First-principles data

WC-type NbN (11-20) surface, 8.8 Å film; DFT (PBEsol); E_surf: 3.22 J/m²
AlGaIn2N4 (11-20) surface (R3m), 5.0 Å film; DFT (PBEsol); E_surf: 1.61 J/m²
Ru2Ir (P-3m1), (0001) surface, 13.2 Å film; DFT (PBEsol); E_surf: 3.22 J/m²
pyrite-type PdSe2 (1 0 0) surface, 9.3 Å film; DFT (PBEsol); E_surf: 0.35 J/m²
zinc-blende GaAs (F-43m), (110) surface, 8.0 Å film; PBEsol+D3(BJ) (remark: doubtful: it includes the strain energy of another functional's geometry); E_surf: 0.99 J/m²; vs expt.: surface energy 0.86 J/m² (zinc-blende, (110) face)
Mo3W2Ta2 (1 1 0) surface (C2/m), 8.7 Å film; PET-OMAD-S (machine-learned potential); E_surf: 3.38 J/m²
D03 W3Ta (1 1 0) surface, 6.7 Å film; PET-OMAD-S (machine-learned potential); E_surf: 3.36 J/m²
Ge2N2O (0 1 0) surface (Cmc21), 8.7 Å film; DFT (PBEsol); E_surf: 1.62 J/m²
MgC2 (I4/mmm), (001) surface, 8.4 Å film; DFT-LDA (remark: doubtful: it includes the strain energy of another functional's geometry); E_surf: 1.27 J/m²
Cu (Fm-3m), (110) surface, 7.5 Å film; DFT (PBE) (remark: doubtful: it includes the strain energy of another functional's geometry); E_surf: 1.52 J/m²; vs expt.: Cu (fcc, Fm-3m): mean surface energy 1.75 J/m²
CoNi (Pmmn), (001) surface, 12.8 Å film; MEAM (force field); E_surf: 2.39 J/m²
monoclinic ZrO2 (0 0 1) surface (P21/c), 5.3 Å film; CHGNet 0.3.0 (machine-learned potential); E_surf: 0.83 J/m²; vs expt.: ZrO2 (monoclinic, P21/c): mean surface energy 3.4 J/m² (surface enthalpy, anhydrous surface, averaged over facets, calorimetry on nanoparticles)
body-centered cubic Au (1 1 1) surface, 8.4 Å film; DFT (PBE) (remark: doubtful: it includes the strain energy of another functional's geometry); E_surf: 1.43 J/m²; vs expt.: Au (Fm-3m): mean surface energy 1.41 J/m² (near melting point)
15R-ZnS (11-20) surface, 5.8 Å film; DFT (PBE); E_surf: 0.43 J/m²
Cu2La (10-11) surface (P6/mmm), 13.2 Å film; MS2 (remark: doubtful: it includes the strain energy of another functional's geometry); E_surf: 1.05 J/m²
AlCuRu (1 1 0) surface (F-43m), 9.9 Å film; MS2 (remark: doubtful: it includes the strain energy of another functional's geometry); E_surf: 0.18 J/m²
zinc-blende GaP (1 1 0) surface, 13.6 Å film; SevenNet-0 (machine-learned potential); E_surf: 0.69 J/m²; vs expt.: surface energy 1.9 J/m² (zinc-blende, (110) face)
Co2LaB2 (1 0 0) surface (I4/mmm), 7.1 Å film; DFT (r2SCAN) (remark: doubtful: it includes the strain energy of another functional's geometry); E_surf: 2.42 J/m²
fcc Co (1 1 0) surface, 11.2 Å film; DFT (PBE); E_surf: 2.46 J/m²; vs expt.: Co (Fm-3m): mean surface energy 2.282 J/m² (high temperature, near melting point)
CdHgS2 (Pmn21), (100) surface, 12.7 Å film; DFT (r2SCAN); E_surf: 0.30 J/m²
SnGe4Se2Te3 (0 1 0) surface (Cm), 6.2 Å film; DFT (PBEsol); E_surf: 0.43 J/m²
Pd6Ge2Si (P-62m), (10-10) surface, 17.4 Å film; MACE-MPA-0 (machine-learned potential); E_surf: 1.23 J/m²
MgZnTe2 (Pmn21), (100) surface, 4.5 Å film; DFT (PBE); E_surf: 0.20 J/m²
SnC (11-20) surface (P3m1), 3.5 Å film; DFT (PBEsol); E_surf: 0.85 J/m²